Formula	Space group	System	observed	Functional	Remark	Result
Ru4Rh3 intermetallic	No. 176	(0001) slab, 10.7 Å thin film	-	DFT (r2SCAN)	-	nearest-neighbor distance averaged over all atoms 2.599 Å; film thickness t from the outermost nuclear positions 8.544 Å; separation of the closest pair of atoms 2.561 Å
Sc3TiN4 (scandium titanium nitride)	No. 65	neutral Va_Ti, supercell of 32 atoms	-	DFT (r2SCAN)	-	electronic density of states near the Fermi level (within about 0.4 eV) 0.018 states/eV per atom
RuRhGa2	P4/mmm	-	-	DFT-PBEsol	-	electronic density of states near the Fermi level (within about 0.4 eV) 0.462 states/eV per atom
Ge	No. 164	Cr_Ge, substituted fraction x = 1/36	-	DFT-PBEsol	doubtful	substitution energy 2.25 eV
Sn3GeS4Se2Te2	No. 8	-	-	rev-vdW-DF2	-	cell volume per atom 26.0 Å3/atom
Ca5Ir3O12 (calcium iridium oxide)	No. 189	In_Ir, substituted fraction x = 1/6	-	DFT-PBEsol	-	electronic density of states near the Fermi level (within about 0.4 eV) 0.565 states/eV per atom
Ac2S2Te	P-3m1	(11-20) surface, 4.8 Å film	-	r2SCAN+D4	-	surface formation energy 0.69 J/m²
LaNiGa intermetallic	No. 194	neutral Va_Ni, supercell of 24 atoms	-	r2SCAN+rVV10	-	electronic density of states near the Fermi level (within about 0.4 eV) 0.962 states/eV per atom
rock salt YN	-	Ru_Y, substituted fraction x = 1/16	-	DFT-PBEsol	-	net spin magnetic moment per cell 1 μB; largest local magnetic moment (spin contribution) 0.502 μB
Pd3CuO6 (palladium copper oxide)	No. 146	neutral Va_Cu, 40-atom cell, μ_i = μ_i(pure element)	-	MACE-MPA-0 (machine-learned potential)	-	E_form 1.58 eV
Sc3Ir2Cu intermetallic	No. 123	-	-	DFT (r2SCAN)	-	cell parameter a 3.162 Å; lattice parameter c 10.04 Å
Sn5CGe4	No. 82	-	-	PET-MAD-S 1.6 (machine-learned potential)	-	bulk modulus 62 GPa
Cu2ZnSnS4 (copper zinc tin sulfide)	No. 82	W_Sn, substituted fraction x = 1/4	-	DFT-PBEsol	doubtful: the k-mesh, or the interpolation on it, may be too coarse	net spin magnetic moment per cell 1.926 μB
TaW2Mo intermetallic	No. 44	neutral Va_Ta, supercell of 36 atoms	-	DFT (r2SCAN)	-	electronic density of states near the Fermi level (within about 0.4 eV) 0.515 states/eV per atom
NiAl12 intermetallic	No. 204	-	-	HISS	-	electronic density of states near the Fermi level (within about 0.4 eV) 0.319 states/eV per atom
In5Ga3As5Sb3	Cm	neutral As-on-Ga antisite (site 2 of 3), 48-atom cell	-	LC-ωPBE	doubtful	calculated largest gap near E_F 3.674 eV; calculated highest occupied to lowest unoccupied eigenvalue gap 3.674 eV
Zn2Si2P3Sb	No. 5	-	-	r2SCAN+rVV10	-	cell volume per atom 20.6 Å3/atom
K2ScTlI6 (potassium scandium thallium iodide)	No. 146	Br_I (site 2 of 2), substituted fraction x = 1/24	-	PET-OMat-S (machine-learned potential)	-	substitution energy -0.60 eV
U2SbN2(101) slab	No. 139	3.6 Å thin film	-	DFT (r2SCAN)	doubtful: it includes the strain energy of another functional's geometry	surface formation energy 1.21 J/m²
NiAs-type AlP	P63/mmc	(10-10) surface, 18.6 Å film	-	DFT (r2SCAN)	-	electronic density of states near the Fermi level (within about 0.2 eV) 0.149 states/eV per atom
Hf2TiSe2Te4	-	two-dimensional crystal	-	DFT-PBEsol	-	electronic density of states near the Fermi level (within about 0.4 eV) 0.296 states/eV per atom
Hg2Zn3Te5 (mercury zinc telluride)	No. 8	-	-	SevenNet-l3i5 (machine-learned potential)	-	heat of formation -0.35 eV atom⁻¹
LaZnIn intermetallic	No. 157	-	-	vdW-DF3-opt1	-	electronic density of states near the Fermi level (within about 0.4 eV) 0.692 states/eV per atom
CaCo2BP(100) slab	No. 107	3.6 Å thin film	-	v2-sregTM	-	electronic density of states near the Fermi level (within about 0.2 eV) 1.024 states/eV per atom
2H-MoS2	P63/mmc	Zn substituting for Mo, 1 in 18	-	rVV10	doubtful: the moment doesn't fit the electron count, so bands are partly filled on this k-mesh	calculated largest gap near E_F 0.468 eV; calculated highest occupied to lowest unoccupied eigenvalue gap 0.000 eV
CuAl4	I4/mmm	(110) surface, 6.0 Å film	-	DFT (r2SCAN)	-	WF 4.55 eV
Mo3S3I	No. 148	neutral Va_Mo, supercell of 28 atoms	-	DFT (r2SCAN)	-	electronic density of states near the Fermi level (within about 0.4 eV) 0.399 states/eV per atom
Fe2Pt3	Fdd2	neutral Fe-on-Pt antisite (site 1 of 2), 30-atom cell, Pt-rich	-	MACE-MPA-0 (machine-learned potential)	-	E_form 0.69 eV
GaAl3As3Sb	No. 156	-	-	MACE-MPA-0 (machine-learned potential)	-	cell volume per atom 24.9 Å3/atom
MnNiN2 (manganese nickel nitride)	No. 122	Pt_Ni, substituted fraction x = 1/8	-	DFT-PBEsol	-	substitution energy 1.50 eV
ZnTe (zinc telluride)	No. 181	Cr_Zn, substituted fraction x = 1/12	undoped ZnTe (cubic, F-43m): band gap 2.26 eV (300 K)	DFT (r2SCAN)	-	calculated highest occupied to lowest unoccupied eigenvalue gap 0.084 eV; calculated largest gap near E_F 0.220 eV
Mg4IrPtIn2 intermetallic	No. 187	(11-20) slab, 11.5 Å thin film	-	DFT-PBEsol	-	surface formation energy 1.13 J/m²